DFT results

harmonic transition-state theory on r2SCAN+rVV10//rev-vdW-DF2 run on reaction RuO(dmbd)* → RuO* + dmbd* on Ru(10-15), dmbd: 2,3-dimethylbutadiene (remark: the same calculation in rev-vdW-DF2 missed its lab check on barriers) finished: log10 of the forward rate constant in s⁻¹ (200 °C) = 10.0, log10 of the forward rate constant in s⁻¹ (300 °C) = 10.5, log10 of the forward rate constant in s⁻¹ (400 °C) = 10.9, log10 of the backward rate constant in s⁻¹ (300 °C, per site at unit coverages) = 5.3
PBEsol ΔSCF on r2SCAN+rVV10 geometries run on adsorbate-free In2O3(111) in the bixbyite structure, Cl atom (in Cl3Hf; bonded to Hf; Cl-Hf 2.37 Å) of the adsorbed product of the step HfCl4 → HfCl3* + Cl*, coverage 0.56 per nm² (remark: not checked against measurements; the product may have lower forms) finished: core-level Cl 2p3/2 binding-energy shift (relative to Cl bonded to Hf in gaseous HfCl4) = -3.01 eV
PBEsol on r2SCAN geometries run on an extra Al atom in amorphous Si4O5N2, mean over cells' lowest sites (remark: not checked against measurements; a learned potential made the glass; charge or spin leaves the guest in some cells) finished: transition level above valence band (+1/0) = 2.40 eV
ωB97M-V//ωB97X-D3(BJ) run on gaseous CrBr4, name: chromium tetrabromide (remark: not checked against measurements; unsure, as CCSD(T) disagrees) finished: vertical electron affinity = 3.75 eV, adiabatic electron affinity = 4.38 eV
r2SCAN+rVV10 run on Zn/Hf co-doped rocksalt AlN with 12.5% Zn and 12.5% Hf on the cation sites, stress-free, one quasi-random Al36Zn6Hf6N48 cell finished: mean Bader charge of Al = 2.53 e, mean Bader charge of Hf = 2.41 e, mean Bader charge of Zn = 1.19 e, mean Bader charge of N = -2.35 e
harmonic transition-state theory on RPBE//rev-vdW-DF2 run on reaction RuCl4* + Si* → RuCl3* + SiCl* on Ru/Si-terminated CsCl-type RuSi(110) (remark: the barrier may be too low, as DFT didn't follow the whole path) finished: log10 of the forward rate constant in s⁻¹ (200 °C, per site at unit coverages) = 8.0, log10 of the forward rate constant in s⁻¹ (300 °C, per site at unit coverages) = 8.8, log10 of the forward rate constant in s⁻¹ (400 °C, per site at unit coverages) = 9.4, log10 of the backward rate constant in s⁻¹ (300 °C, per site at unit coverages) = -2.7
r2SCAN+rVV10//rev-vdW-DF2 run on H-transfer step from adsorbed CH3C(CH)O to the Rh(111) surface, CH3C(CH)O* → CH3C(C)O* + H* (remark: the same calculation in rev-vdW-DF2 missed its lab check; the slab's lower magnetic state isn't used) finished: activation barrier from the adsorbed reactant = 0.53 eV
HSE06 run on O vacancy close to the Si(110)/SiO2 interface, 3.5 Å into the amorphous SiO2 from interface 1, at a site bonded to 2 Si (remark: one site in one model; one charge is only metastable; not converged with the cell's size; this method missed its lab check; includes rebonding) finished: mass-weighted displacement ΔQ between the charge states (+2/0) = 12.3 amu^½ Å
scalar-relativistic r2SCAN run on an isolated pair of neutral Se and Ba atoms, lowest electronic state found, classical scattering by the repulsive part of the potential, Ba striking Se at rest, by laboratory energy (remark: not checked against measurements) finished: nuclear stopping cross section (at 274 eV) = 693 eV Å², nuclear stopping cross section (at 822 eV) = 1270 eV Å², nuclear stopping cross section (at 2739 eV) = 2290 eV Å², nuclear stopping cross section (at 8217 eV) = 3580 eV Å²
ωB97M(2) with measured sublimation enthalpies run on reaction Ir(C2H4)2Cp(g) + 9 HCOOH(g) → Ir(s) + 18 CO(g) + 31/2 H2(g) (remark: the same calculation in ωB97M-V missed its lab check) finished: reaction enthalpy at 298 K = 13.31 eV
PBEsol (partly with r2SCAN force constants) + T-matrix and Boltzmann transport run on 3C-SiC (F-43m), Se on C's site, charge +1, 1 unpaired electron, no free-carrier scattering, 1e20 defects/cm³ (remark: the same calculation in r2SCAN missed its lab check on dopants that give free carriers; leaves out scattering by the defect's spin or reorientation; may not be converged in the phonon mesh) finished: lattice thermal conductivity at 300 K (with only the defect's mass change) = 212 W/(m K)
r2SCAN+rVV10 run on tetragonal P42/nmc Hf0.5Zr0.5O2 with In substituting 12.5% of the cation sites and charge-compensating vacancies on 3.12% of the O sites, stress-free, one quasi-random Hf14Zr14In4O62 cell (remark: not checked against measurements) finished: theoretical band gap (counting any defect levels) = 3.77 eV
B3LYP-D4/C-PCM run on aqueous cleavage of the Ga-N bond of [Ga(OH)3-NH2]⁻ (a cluster model of GaN in an alkali) by HF with H3O⁺, 3 further explicit waters, etchant at 1 mol/L, its parts already together, a path on which the metal first binds the new group (remark: this method missed its lab check; the metal has fewer neighbors than in many solids, so may react far more easily than its film; the metal may hold too few waters; ωB97M-V's barriers on metals are below measured ones) finished: Gibbs energy rise at 25 °C (between the two points that set ωB97M-V's barrier) = 40.5 kJ/mol
r2SCAN with semicore states run on amorphous mixed oxide of indium, gallium and zinc in the atomic proportions 1:3:6, Ga atom (bonded to 4 O at 1.84 to 1.88 Å), defect-free, quenched sample 3 (remark: such values missed their lab check; a learned potential made the glass) finished: quadrupole coupling C_Q of ⁷¹Ga = 12.5 MHz
HISS run on a Se vacancy with added F near the interface of amorphous HfO2 on monolayer WSe2, 1.6 Å into the monolayer WSe2 from interface 1 (remark: one site in one model; includes a wider rearrangement of the stack; its depth differs with its charge; the same calculation in HSE06 missed its lab check) finished: transition level above valence band of monolayer WSe2 (+1/-1) = 0.32 eV, transition level above valence band of monolayer WSe2 (-1/-2) = 1.17 eV
HISS run on an O vacancy near the interface of amorphous Al2O3 on amorphous InGaZnO4, 1.5 Å into the amorphous InGaZnO4 from interface 1, at a site bonded to 1 Ga + 2 In, Fermi level at the VBM of amorphous InGaZnO4, against O2 molecules (remark: one site in one model; the carrier is trapped on other atoms nearby; not checked against measurements) finished: formation energy (charge +1) = 0.89 eV, formation energy (charge 0) = 4.07 eV